When a complex of a sulfur-for-oxygen substitution and a sulfur-for-oxygen substitution in baddeleyite-type HfO2 (global-minimum configuration found for each charge state) is calculated with hybrid DFT (HSE06) (remark: the supercell may bias an open shell's anisotropy; not checked against measurements), the defect level E(0/-1) − E_v, hydrostatic strain with ΔV/V₀ = -1.5% is 5.559 eV, the defect level E(0/-1) − E_v, hydrostatic strain with ΔV/V₀ = +1.5% is 5.434 eV, the CTL (0/-1) referenced to the valence band edge, -2% in-plane biaxial strain on (001) is 5.573 eV, the CTL (0/-1) referenced to the valence band edge, +2% in-plane biaxial strain on (001) is 5.419 eV, the (0/-1) charge transition level above the VBM at -1% strain under uniaxial stress along [100] is 5.562 eV and the (0/-1) charge transition level above the VBM at +1% strain under uniaxial stress along [100] is 5.415 eV.

When a complex of an yttrium-for-hafnium substitution and a vacancy on the oxygen sublattice in zircon-type HfSiO4 (global-minimum configuration found for each charge state) is calculated with hybrid DFT (HSE06) (remark: the pair may not be bound; the supercell may bias an open shell's anisotropy; not checked against measurements), the defect level E(-1/-2) − E_v, hydrostatic strain with ΔV/V₀ = -1.5% is 6.988 eV, the defect level E(-1/-2) − E_v, hydrostatic strain with ΔV/V₀ = +1.5% is 6.888 eV, the CTL (-1/-2) referenced to the valence band edge, -2% in-plane biaxial strain on (001) is 6.902 eV, the CTL (-1/-2) referenced to the valence band edge, +2% in-plane biaxial strain on (001) is 6.953 eV, the CTL (-1/-2) from the valence band edge at -1% strain, [100] uniaxial loading, most favourable orientation is 6.909 eV and the CTL (-1/-2) from the valence band edge at +1% strain, [100] uniaxial loading, most favourable orientation is 6.924 eV.